{"compound": "GaAs (F-43m) with Be replacing 3.7% of the Ga atoms (8.1×10²⁰ cm⁻³)", "system": "periodic neutral impurities, r2SCAN lattice of the undoped host, spin-orbit coupling neglected", "method": "LAK on r2SCAN geometries", "remark": "the same calculation in HSE06 missed its lab check", "optical bandgap increase with EF lowered rigidly in the undoped host bands to give the same hole count [eV]": 0.454, "optical mass m_opt of the pristine host in the rigid-band approximation (RBA) at equivalent hole doping [m0]": 0.431, "unscreened plasma energy of the undoped host in the rigid-band approximation at the same hole concentration [eV]": 1.61}
{"compound": "clean C54-TiSi2(001)", "system": "reaction [C4H7O]* + Hf(NMe2)4 → NMe2* + [C4H7O]Hf(NMe2)3* (Hf(NMe2)4 = tetrakis(dimethylamido)hafnium) at a full inhibitor layer of butanal (bound by butanal → C4H7O* + H*; 3.8 per nm²), less one molecule per cell,, 1.57 nm² periodic slab, gas held at 10 Pa", "method": "transition-state theory on r2SCAN+rVV10", "remark": "not checked against measurements; an unconfirmed saddle; the product can fall back, so it assumes a further step that takes 1 s; the slab has a lower form; with estimated vibrations", "log₁₀ of the net reaction rate per surface site (s⁻¹) at 150 °C, side reactions ignored": -15.3, "log₁₀ of the net reaction rate per surface site (s⁻¹) at 250 °C, side reactions ignored": -16.0, "log₁₀ of the net reaction rate per surface site (s⁻¹) at 350 °C, side reactions ignored": -16.4}